Simulation summary

When GeSiC2 [R3m] is calculated with WC, the V/N is 11.8 Å^3/atom.
We ran PET-MAD-S 1.6 (machine-learned potential) on OsLaSi3 [I4mm] and found that its V/N is 18.4 Å^3/atom.
We ran OFR2 on Al2NiAuTi2 [P-6m2] and found that its V/N is 14.9 Å^3/atom.
We ran MACE-MPA-0 (machine-learned potential) on AlPOTe2Se [P1] and found that its V/N is 27.9 Å^3/atom.
We ran SevenNet-l3i5 (machine-learned potential) on Sn4SSe2Te [P4/mmm] and found that its V/N is 28.3 Å^3/atom.
When Zn2CuPd3 [P4/mmm] is calculated with DFT-PBEsol, the V/N is 13.4 Å^3/atom.
We ran DFT-r2SCAN on Cu2Co [P-62m] and found that its V/N is 11.4 Å^3/atom.
When BeCd2Se3 [Cc] is calculated with PET-OMat-S (machine-learned potential), the V/N is 24.9 Å^3/atom.